First-principles data

crystal	case	functional	remark	result
hydrogenated amorphous silicon carbon nitride (SiCN:H) with 21 at.% H (model composition Si<sub>46</sub>N<sub>32</sub>C<sub>26</sub>H<sub>28</sub>)	reaction Si-H + HF → Si-F + H2 of one molecule with one Si-H bond, at one 1.49 Å bond picked as typical, with the attacked Si bonded to H at 1.49, N at 1.87, C at 1.88 and C at 1.98 Å, and the leaving H to 1 Si	r²SCAN on r²SCAN+rVV10 geometries	not checked against measurements; the glass is a bond-switching model; this glass's gap and easiest reactions may be those of defects	energy of the molecular precursor state relative to the gas-phase molecule plus the empty glass -0.35 eV
clean Cu(111) surface versus an a-Al<sub>2</sub>O<sub>3</sub> surface with 7.2 OH groups per nm²	initial uptake of isopropoxodimethylaluminium with no inhibitor, precursor partial pressure 10 Pa	transition-state theory on optB88-vdW//r²SCAN+rVV10 (no better than guessing on published processes)	r2SCAN+rVV10 missed its lab check on sticking probabilities; first steps on ideal surfaces, not a film's selectivity; one patch of a glass that a learned potential made; the limits are for a further step that takes 1 s or no time; the slab has a lower form; this approach missed its lab check on selectivity; uptake on Al2O3 may be too high; uptake on Cu(111) may be too high	lower limit of log_10[R<sub>uptake</sub>(Cu(111))/R<sub>uptake</sub>(Al<sub>2</sub>O<sub>3</sub>)] at 350 °C -1.3; upper limit of the common logarithm of the uptake rate on Cu(111) divided by that on Al<sub>2</sub>O<sub>3</sub>, 350 °C -0.2